Task: estimate the r2SCAN+rVV10 with HSE06 band edges result for the point defect S_{Cl} in triclinic C₁₁H₁₆Cl₃N₅Pd (P1̄) (site 2i at 0.05 0.89 0.79, in equilibrium with the phases into which the crystal would decompose).
Answer: formation energy with Fermi level at valence band top (charge 0) 0.59 eV and formation energy with Fermi level at valence band top (charge -1) 2.81 eV

Q: What does DFT-r2SCAN give for a (100) slab of orthorhombic BaTa₂O₆ (barium metatantalate) (Pmma) (half a plane of BaO termination above O)?
A: The calculated gap at face is 3.07 eV.

Task: estimate the DFT-HSE06 result for a (100) slab of monoclinic ZrCl₄ (zirconium(IV) chloride) (P2/c) (Cl termination above Cl and Zr, from the bulk band edges).
Answer: ionization energy 8.8 eV

Q: What does r2SCAN with HSE06 band edges give for the point defect Hᵢ in tetragonal Sr₃BN₃ (P4/mmm)?
A: The transition level below conduction band (+1/0) is 0.01 eV.